[r²SCAN] Ta7N9 in C2/m, (203) surface: surface energy σ = 1.43 J m-2
[r²SCAN] TiNb₃WOsB₄ in #6, (012) surface: surface energy σ = 3.05 J m-2
[r²SCAN] TaTc₂₄Sn₄ in #217, (310) surface: surface energy σ = 2.47 J m-2
[r²SCAN] Hf₁₅OsO₃₂ in #1, (101) surface: surface energy σ = 1.47 J m-2
[r²SCAN+rVV10] Rb7Ce3GdMnS12 in C2, (132) surface (remark: may be polar): surface energy σ = 0.45 J m-2
[r²SCAN] Cs₂Cd₃Te₄ in #72, (011) surface: surface energy σ = 0.24 J m-2
[r²SCAN+rVV10] CsOsO4 in Pbcn, (010) surface: surface energy σ = 0.08 J m-2
[r²SCAN] Ge11RuSi12O48 in C2, (110) surface (remark: may be polar): surface energy σ = 1.21 J m-2
[r²SCAN+rVV10] Na4Li3Ba8AgTe8F8 in Pmm2, (001) surface: surface energy σ = 0.57 J m-2
[r²SCAN] Ta3VN4 in P-6m2, (10-12) surface: surface energy σ = 3.04 J m-2
[r²SCAN] MgB₂N₂ in #166, (10-17) surface: surface energy σ = 0.62 J m-2
[r²SCAN] Li5Mg2Cd2ZnTe5Br5 in Pmm2, (152) surface: surface energy σ = 0.25 J m-2
[GGA-PBEsol] Hf2Ru in P-3m1, (10-13) surface: surface energy σ = 1.74 J m-2
[GGA-PBEsol] PbNb₂O₆ in #160, (11-23) surface (remark: perhaps lowered by a distortion): surface energy σ = 0.65 J m-2
[r²SCAN] PbZrO₃ in #161, (01-12) surface: surface energy σ = 1.11 J m-2
[r²SCAN] CuTl2Pb2 in P4bm, (112) surface: surface energy σ = 0.38 J m-2